DFT results

compound; symmetry; case; functional; remark; result
wurtzite AlN; P6_3mc; substitutional Pd on the Al site (Pd_Al), charge -3, no free-carrier scattering, 1e20 defects/cm³; PBEsol (partly with r²SCAN force constants) + T-matrix and Boltzmann transport; "the same calculation in r2SCAN missed its lab check on dopants that give free carriers; the defect's scattering is probably a little low; from a small supercell, whose images affect the defect strongly; rough, as an atom is too loosely held to be harmonic"; "κ_L (⊥ c, 300 K) 96.7 W m⁻¹ K⁻¹; phonon thermal conductivity parallel to the c-axis at room temperature 98.6 W m⁻¹ K⁻¹"
zinc-blende GaP; F-43m; Ru on Ga's site, charge +1, no free-carrier scattering; r²SCAN + T-matrix and Boltzmann transport; "this method missed its lab check on dopants that give free carriers; the defect's scattering is probably a little low"; "lattice thermal conductivity at room temperature for a defect concentration of 1 × 10¹⁷ cm⁻³ 104 W m⁻¹ K⁻¹; κ_ph (T = 300 K, n_def = 1 × 10¹⁸ cm⁻³) 103 W m⁻¹ K⁻¹; lattice thermal conductivity κ_l (300 K, 1e19 defects/cm³) 100 W m⁻¹ K⁻¹; lattice contribution to the thermal conductivity at room temperature with 1 × 10²⁰ defects per cm³ 80.6 W m⁻¹ K⁻¹; lattice thermal conductivity at room temperature for a defect concentration of 1 × 10²¹ cm⁻³ 39.7 W m⁻¹ K⁻¹"
cubic ZnSe; -; substitutional In on the Zn site (In_Zn), charge +1, no free-carrier scattering, 1e20 defects/cm³; HSE06 (partly with r²SCAN force constants) + T-matrix and Boltzmann transport; the same calculation in r2SCAN missed its lab check on dopants that give free carriers; κ_lat at room temperature with the defects modeled as pure mass disorder 15.7 W m⁻¹ K⁻¹
monoclinic HfO2; P2_1/c; substitutional Au on the Hf site (Au_Hf), charge -3, Au relaxed off the site, like an interstitial beside a vacancy, no free-carrier scattering, 1e20 defects/cm³, averaged over directions; HSE06 (partly with r²SCAN force constants) + T-matrix and Boltzmann transport; "the same calculation in r2SCAN missed its lab check on dopants that give free carriers; the host's anharmonic force constants fit less well than usual"; κ_lat at room temperature with the defects modeled as pure mass disorder 13.0 W m⁻¹ K⁻¹